transition-state theory on r²SCAN+rVV10 predicts that the reaction PC8H19O3* → C8H18 + PHO3* at a full inhibitor layer of octylphosphonic acid (bound by OctPO3H2 → PC8H18O3* + ½ H2; 5.4 per nm²) on bare tungsten(110) (surface cell area 1.48 nm²) (remark: this method missed its lab check on layers' densities and losses; with estimated vibrations) has a forward log10 A (A in s⁻¹, 250 °C) of 13.5 and a log10(k_f/s⁻¹) at 250 °C of -4.8. rev-vdW-DF2//r²SCAN+rVV10 predicts that the reaction CoCp(CO)2 → C7H4CoO2* + H* (by C-H scission; CoCp(CO)2 = dicarbonyl(cyclopentadienyl)cobalt) at a full inhibitor layer of acetic acid (bound by AcOH → C2H3O2* + ½ H2; 7.6 per nm²) on bare ruthenium(0001) (surface cell area 1.57 nm²) (remark: not checked against measurements; a structure isn't fully relaxed; a surface atom is drawn up, over an unknown barrier; from a constrained structure, not a true saddle; the inhibitors move aside, over an unknown barrier) has a transition-state energy relative to the separated reactants of 6.06 eV, an activation energy from the adsorbed state of 6.43 eV and an increase in TS energy caused by the inhibitor, relative to the uninhibited surface, each at its best site of 8.78 eV. r²SCAN+rVV10 predicts that H2 adsorbed on amorphous HfO2 at 6.7 OH·nm⁻² bearing the O-Co(C5H5)* species left when Cp2Co reacts with O-H* and gives off C5H6 (surface cell area 1.19 nm²) (remark: one patch of a glass that a learned potential made; the precursor's own reaction is doubtful; the reference surface relaxed to a lower form) has a supercell dipole moment change due to adsorption, positive when the positive end points to the vacuum of 0.01 e Å, a zero-point energy (ZPE) contribution to the adsorption energy of 0.05 eV and an adsorption entropy ΔS_ads at 250 °C and 1 bar, harmonic approximation of -67 J/(mol K). transition-state theory on ωB97M-V//r²SCAN+rVV10 predicts that the reaction Mo(NMe2)3* + H2 → MoH(NMe2)2* + HNMe2 on methylated amorphous SiO2 (a model of SiOCH), with 2.8 Si-CH3 and 1.4 OH per nm², carrying the product of O-H* + Mo(NMe2)4 → O-Mo(NMe2)3* + HNMe2 (1.45 nm² cell, gas at 10 Pa) (remark: not checked against measurements; one patch of a glass that a learned potential made; the reference surface isn't in its lowest form; the reference surface relaxed to a lower form; the slab may have a lower form) has a log10 of the reaction probability per surface collision at 250 °C of -13.2. ωB97M-V//r²SCAN+rVV10 predicts that the reaction Ru(C5H5)(CO)2* + H2 → RuH(C5H5)(CO)2* + H* (with that H on an atom that held the fragment) on β-Si3N4(0001) with 6.0 OH and 6.0 NH per nm², carrying the product of O-H* + RuCpEt(CO)2 → O-Ru(C5H5)(CO)2* + C2H6 (1.50 nm² cell) (remark: not checked against measurements; the slab has a lower form) has an activation energy from the adsorbed state of 1.46 eV and a transition-state energy relative to the separated reactants of 1.36 eV. transition-state theory on optB88-vdW//r²SCAN+rVV10 gives H2O adsorbed on a full inhibitor layer of trimethoxy(propyl)silane (bound by Si(nPr)(OMe)3 + H* → SiC5H13O2* + CH4O; 1.8 per nm²) on TiN(111) + 1 ML O (next-layer N sites) + 1/3 ML H (on O) (surface cell area 1.62 nm²) (remark: r2SCAN+rVV10 missed its lab check on layers' densities and losses) an Arrhenius activation energy of molecular desorption at 250 °C of 0.60 eV, a log10 of the molecular desorption rate constant in s⁻¹ at 150 °C of 8.3, a log10 of the molecular desorption rate constant in s⁻¹ at 250 °C of 9.7, a log10 of the molecular desorption rate constant in s⁻¹ at 350 °C of 10.6 and a log10 of the molecular desorption rate constant in s⁻¹ at 450 °C of 11.2. transition-state theory on r²SCAN+rVV10 gives the reaction RuEt(CO)2* + H2 → RuH(CO)2* + C2H6 on wurtzite CoO(0001) with 5.7 bridging OH per nm² (a model of cobalt's native oxide), carrying the product of O-H* + RuCpEt(CO)2 → O-RuEt(CO)2* + CpH (1.40 nm² cell, gas at 10 Pa) (remark: not checked against measurements) an Arrhenius desorption energy E_des of the gaseous product, T = 250 °C of 0.23 eV, a log10 of the pre-exponential factor for product desorption in s⁻¹ at 250 °C of 13.8 and a log10 of the rate coefficient for desorption of the gaseous product in s⁻¹ at 250 °C of 11.6. transition-state theory on r²SCAN+rVV10 gives the reaction [C4H9S]* + HfCl4 → Cl* + [C4H9S]HfCl3 at a full inhibitor layer of butanethiol (bound by BuSH + NH2* → C4H9S* + NH3; 3.4 per nm²), less one molecule per cell, on Si(100)-(2×1) surface with one NH2 and one H per dimer and all NH2 groups aligned on one side of the row (A = 1.18 nm², P = 10 Pa) (remark: not checked against measurements; an unconfirmed saddle; the separated products may be too high; with estimated vibrations) a common logarithm of the net per-site reaction rate in s⁻¹ at 150 °C, competition from other reactions ignored of -4.4, a common logarithm of the net per-site reaction rate in s⁻¹ at 250 °C, competition from other reactions ignored of -1.3 and a common logarithm of the net per-site reaction rate in s⁻¹ at 350 °C, competition from other reactions ignored of -1.2. ωB97M-V//r²SCAN+rVV10 predicts that the reaction O-H* + AsH3 → O-AsH2* + H2 (with that O pulled off the surface in the product's settled form, so that the unit has no bond to the surface) on a-Al2O3 (7.2 OH/nm²) (surface cell area 1.11 nm²) (remark: not checked against measurements; a product has no bond to the surface, and might desorb; includes a surface proton's move; one patch of a glass that a learned potential made; the slab has a lower form) has a ΔE, separated reactants → adsorbed products of 0.38 eV, an overall reaction energy, separated reactants to separated products of 0.50 eV, a reaction energy from the separated reactants to the separated products, with the surface annealed of 0.24 eV and a gaseous product desorption energy of 0.13 eV. rev-vdW-DF2//r²SCAN+rVV10 predicts that bis(ethylcyclopentadienyl)ruthenium adsorbed on a full inhibitor layer of p-toluidine (bound by toluidine → C7H8N* + ½ H2; 4.0 per nm²), less one molecule per cell, on bare copper(111) (surface cell area 1.48 nm²) (remark: not checked against measurements) has a molecular adsorption energy, E(surface + molecule) − E(surface) − E(molecule) of -0.72 eV. transition-state theory on optB88-vdW//r²SCAN+rVV10 gives the reaction Mo(CO)6 → Mo(CO)5* + CO* at a full inhibitor layer of HCOOH (bound by HCOOH → CHO2* + ½ H2; 7.2 per nm²), less one molecule per cell, on bare molybdenum(110) (A = 1.54 nm², P = 10 Pa) (remark: not checked against measurements; from a constrained structure, not a true saddle; the inhibitors move aside, over an unknown barrier; the top may be a constrained point on the way into the layer; with estimated vibrations) a common logarithm of the net per-site reaction rate in s⁻¹ at 150 °C, competition from other reactions ignored of -15.3, a common logarithm of the net per-site reaction rate in s⁻¹ at 250 °C, competition from other reactions ignored of -13.1 and a common logarithm of the net per-site reaction rate in s⁻¹ at 350 °C, competition from other reactions ignored of -11.6. transition-state theory on HSE06-D3(BJ)//r²SCAN+rVV10 predicts that the reaction C2H5O* + H2 → EtOH + H* at a full inhibitor layer of ethanol (bound by EtOH + OH* → C2H5O* + H2O; 4.7 per nm²) on a-Ta2O5 (4.7 OH/nm²) (A = 1.27 nm², P = 10 Pa) (remark: r2SCAN+rVV10 missed its lab check on layers' densities and losses; a higher saddle may lie on the way; an unconfirmed saddle; one patch of a glass that a learned potential made; the loss may only thin the layer; the slab has a lower form; with estimated vibrations) has a common logarithm of the net per-site reaction rate in s⁻¹ at 150 °C, competition from other reactions ignored of -14.3, a common logarithm of the net per-site reaction rate in s⁻¹ at 250 °C, competition from other reactions ignored of -10.2, a common logarithm of the net per-site reaction rate in s⁻¹ at 350 °C, competition from other reactions ignored of -7.6 and a common logarithm of the net per-site reaction rate in s⁻¹ at 450 °C, competition from other reactions ignored of -6.0.